| Crystal | Symmetry | Theory | Result |
|---|---|---|---|
| Zr3ON | R-3 | r²SCAN | phonon-limited resistivity at 300 K along the most conductive direction (r2SCAN) 54.20 μΩ·cm |
| half-Heusler ZnNiSb | - | r²SCAN | phonon-limited resistivity at 300 K along the most conductive direction (r2SCAN) 7.71 μΩ·cm; r2SCAN electrical resistivity anisotropy ratio (max/min) 1.00; r2SCAN electron-phonon resistivity at 77 K in the Ziman approximation 1.28 μΩ·cm; temperature coefficient of the phonon-limited resistivity at 300 K in r2SCAN 0.358 % per K; Drude momentum relaxation time at T = 300 K calculated with r²SCAN 13.8 fs; unscreened plasma frequency ωp from the r²SCAN functional 6.78 eV |
| thorium hexaboride | Pm-3m | r²SCAN | phonon-limited resistivity at 300 K along the most conductive direction (r2SCAN) 6.52 μΩ·cm |
| Ti2InC | P63/mmc | r²SCAN | phonon-limited resistivity at 300 K along the most conductive direction (r2SCAN) 8.65 μΩ·cm |
| Nb3Te2 | I4/mmm | r²SCAN | phonon-limited resistivity at 300 K along the most conductive direction (r2SCAN) 24.40 μΩ·cm; r2SCAN electrical resistivity anisotropy ratio (max/min) 15.70; r2SCAN electron-phonon resistivity at 77 K in the Ziman approximation 5.85 μΩ·cm; temperature coefficient of the phonon-limited resistivity at 300 K in r2SCAN 0.358 % per K; Drude momentum relaxation time at T = 300 K calculated with r²SCAN 8.2 fs; unscreened plasma frequency ωp from the r²SCAN functional 4.10 eV |
| ZnPdDy | P-62m | r²SCAN | phonon-limited resistivity at 300 K along the most conductive direction (r2SCAN) 37.23 μΩ·cm |
| MgNd6S8 | Fm-3m | r²SCAN | phonon-limited resistivity at 300 K along the most conductive direction (r2SCAN) 24.98 μΩ·cm |
| Cu2Te3 | Pmma | r²SCAN | phonon-limited resistivity at 300 K along the most conductive direction (r2SCAN) 44.04 μΩ·cm |
| InCa | I4/mmm | r²SCAN | phonon-limited resistivity at 300 K along the most conductive direction (r2SCAN) 14.18 μΩ·cm; r2SCAN electrical resistivity anisotropy ratio (max/min) 2.90; r2SCAN electron-phonon resistivity at 77 K in the Ziman approximation 5.07 μΩ·cm; temperature coefficient of the phonon-limited resistivity at 300 K in r2SCAN 0.347 % per K; Drude momentum relaxation time at T = 300 K calculated with r²SCAN 11.6 fs; unscreened plasma frequency ωp from the r²SCAN functional 4.09 eV |
| Ho4Sb3Te | Pmmm | r²SCAN | phonon-limited resistivity at 300 K along the most conductive direction (r2SCAN) 19.99 μΩ·cm |
| Ti2Cu | I4/mmm | r²SCAN | phonon-limited resistivity at 300 K along the most conductive direction (r2SCAN) 25.78 μΩ·cm; r2SCAN electrical resistivity anisotropy ratio (max/min) 1.13; ρph(77 K) from Ziman's resistivity formula 4.19 μΩ·cm; temperature coefficient of the phonon-limited resistivity at 300 K in r2SCAN 0.366 % per K; Drude momentum relaxation time at T = 300 K calculated with r²SCAN 14.5 fs; unscreened plasma frequency ωp from the r²SCAN functional 3.55 eV |
| Zr8C3N4 | C2/m | r²SCAN | phonon-limited resistivity at 300 K along the most conductive direction (r2SCAN) 20.39 μΩ·cm |
| TaZrN | P4/nmm | r²SCAN | phonon-limited resistivity at 300 K along the most conductive direction (r2SCAN) 18.27 μΩ·cm |
| Ta2La3N6 | I4/mmm | r²SCAN | phonon-limited resistivity at 300 K along the most conductive direction (r2SCAN) 34.20 μΩ·cm |
| Sn2Au2Cs | C2/m | r²SCAN | phonon-limited resistivity at 300 K along the most conductive direction (r2SCAN) 20.41 μΩ·cm; r2SCAN electrical resistivity anisotropy ratio (max/min) 8.23; r2SCAN electron-phonon resistivity at 77 K in the Ziman approximation 6.59 μΩ·cm; temperature coefficient of the phonon-limited resistivity at 300 K in r2SCAN 0.340 % per K; Drude momentum relaxation time at T = 300 K calculated with r²SCAN 12.3 fs; unscreened plasma frequency ωp from the r²SCAN functional 3.68 eV |
| Zr4CN3 | R-3m | r²SCAN | phonon-limited resistivity at 300 K along the most conductive direction (r2SCAN) 15.68 μΩ·cm |